## interstitial oxygen in the (112)[1-10] symmetrical tilt boundary of θ-phase CuAl₂, solute coverage 1.21 atoms/nm²
r²SCAN results
remark: may include another fault beside the boundary; a lower structure may exist
minimum O-Al distance: 1.77 Å
expansion normal to the boundary relative to the clean boundary: 0.06 Å